DFT results

[DFT-r2SCAN] RuRhCdSn in F-43m: theoretical density = 11.13 g/cm3, mean nearest-neighbour (NN) spacing = 2.762 Å, unit-cell edge length a = 6.380 Å, ⟨dNN⟩ (Cd site, 8-fold coordination) = 2.762 Å
[DFT-r2SCAN] Li2CaI4 in C2/m, No. 12: theoretical density = 3.605 g/cm3, mean nearest-neighbour (NN) spacing = 2.806 Å, unit-cell edge length a = 14.85 Å, lattice parameter b = 4.608 Å, unit-cell parameter c = 7.771 Å, β (conventional cell) = 103.3 degrees
[DFT-r2SCAN] Mg2PdH4 in I4/mmm, No. 139: theoretical density = 4.170 g/cm3, mean nearest-neighbour (NN) spacing = 1.827 Å, unit-cell edge length a = 3.124 Å, unit-cell parameter c = 12.98 Å, ⟨dNN⟩ (Mg site, 8-fold coordination) = 2.113 Å
[rVV10] Cd2HgS2Se in P1, No. 1: theoretical density = 6.476 g/cm3, mean nearest-neighbour (NN) spacing = 2.524 Å, unit-cell edge length a = 4.119 Å, lattice parameter b = 7.257 Å, unit-cell parameter c = 10.50 Å, average distance from Hg to its 2 nearest neighbors = 2.499 Å
[DFT-r2SCAN] BaSc2AgZn in I4mm: theoretical density = 4.933 g/cm3, mean nearest-neighbour (NN) spacing = 2.938 Å, unit-cell edge length a = 4.809 Å, unit-cell parameter c = 11.66 Å, ⟨dNN⟩ (Sc site, 4-fold coordination) = 2.874 Å
[DFT-r2SCAN] In2TeSe in Ima2, No. 46: theoretical density = 5.853 g/cm3, mean nearest-neighbour (NN) spacing = 2.892 Å, unit-cell edge length a = 6.988 Å, lattice parameter b = 8.419 Å, unit-cell parameter c = 8.413 Å, average distance from Te to its 2 nearest neighbors = 2.825 Å
[DFT-r2SCAN] NaSnIrH6 in P3m1, No. 156: theoretical density = 5.494 g/cm3, mean nearest-neighbour (NN) spacing = 1.832 Å, unit-cell edge length a = 4.821 Å, unit-cell parameter c = 5.105 Å, ⟨dNN⟩ (Sn site, 15-fold coordination) = 2.752 Å
[DFT-r2SCAN] Ag2GeTe3 in Imm2, No. 44: theoretical density = 5.918 g/cm3, mean nearest-neighbour (NN) spacing = 2.666 Å, unit-cell edge length a = 4.462 Å, lattice parameter b = 13.23 Å, unit-cell parameter c = 6.378 Å, ⟨dNN⟩ (Ag site, 4-fold coordination) = 2.770 Å